An Al atom (in C2H6Al; bonded to 2 C, and to 2 O of the surface) of the adsorbed product of the step O-H* + AlMe3 → O-AlMe2* + CH4 on hydroxylated α-Al2O3(0001), with 15.3 bridging OH per nm² (coverage 0.73 per nm²) was studied in HSE06 ΔSCF on r²SCAN+rVV10 geometries (remark: its lab check passed, but had no case like this; the product may have lower forms), where its Al 2p3/2 binding energy shift relative to the substrate peak equals -0.63 eV.